Simulation summary

Mo3Co3C (No. 227) by DFT (r2SCAN) => ΔH_f 0.00 eV per atom
CuGa2AsTe2 (No. 119) by r²SCAN+rVV10 => ΔH_f -0.34 eV per atom
Cd3Te2Se (No. 9) by r²SCAN+rVV10 => ΔH_f -0.58 eV per atom
Ca2NiIrO6 (No. 14) by DFT (r2SCAN) => ΔH_f -1.95 eV per atom
Mg2Pt3O8 (P63mc) by r²SCANh => ΔH_f -1.34 eV per atom
Si3P4 (No. 121) by DFT (r2SCAN) => ΔH_f -0.15 eV per atom
Ca2GaPS5 (Pnma), no spin by r²SCAN+rVV10 => ΔH_f -1.30 eV per atom
Ga2SiTe (No. 122) by DFT (r2SCAN) => ΔH_f -0.20 eV per atom
CuPN2 (I-42d) by r²SCANh => ΔH_f -0.32 eV per atom
FePt5 (No. 65) by DFT (r2SCAN) => ΔH_f -0.22 eV per atom
SrV4O8 (No. 12) by hybrid DFT (HSE06) => ΔH_f -2.75 eV per atom
FeAl6Ge2 (No. 189) by DFT (r2SCAN) => ΔH_f -0.02 eV per atom
K2NiF4-type Sr2CoO4 by DFT (r2SCAN) => ΔH_f -2.29 eV per atom
LiSnS2 (No. 166) by r²SCAN+rVV10 => ΔH_f -0.84 eV per atom
CoTe2O5 (No. 62) by r²SCAN+U => ΔH_f -1.22 eV per atom
CuHg2GaS4 (I-42m) by DFT (r2SCAN) => ΔH_f -0.44 eV per atom
FePd5 (Cmmm) by DFT (r2SCAN) => ΔH_f -0.14 eV per atom
LiV4O10 (No. 1) by r²SCAN+U => ΔH_f -2.33 eV per atom
Mn3Pt7 (No. 65) by DFT (r2SCAN) => ΔH_f -0.56 eV per atom
Sr4BiAsO (No. 107) by r²SCAN+rVV10 => ΔH_f -1.81 eV per atom
2H-copper scandium oxide (No. 194) by DFT (r2SCAN) => ΔH_f -2.59 eV per atom
Tb11Ni4Zn9 (No. 65) by DFT (r2SCAN) => ΔH_f -0.41 eV per atom
Mn2TiO6 (No. 162) by DFT (r2SCAN) => ΔH_f -2.42 eV per atom
MnVO4 (No. 63) by r²SCAN+U => ΔH_f -2.18 eV per atom
BiInS (No. 12) by vdW-DF3-opt2 => ΔH_f -0.33 eV per atom
1T''-niobium ditelluride by rev-vdW-DF2 => ΔH_f -0.46 eV per atom
MnGaAl (No. 129) by DFT (r2SCAN) => ΔH_f -0.18 eV per atom
PaUC2 (No. 166) by DFT (r2SCAN) => ΔH_f -0.41 eV per atom
Sr4Cu2O7 (No. 14) by r²SCAN+U => ΔH_f -2.22 eV per atom
MgHf2N3 (Pnma) by DFT (r2SCAN) => ΔH_f -1.77 eV per atom
Ca2SbH (No. 129) by DFT (r2SCAN) => ΔH_f -1.05 eV per atom
B1 strontium selenide by r²SCAN+rVV10 => ΔH_f -2.39 eV per atom [experiment: formation enthalpy -385.8 kJ/mol (298 K)]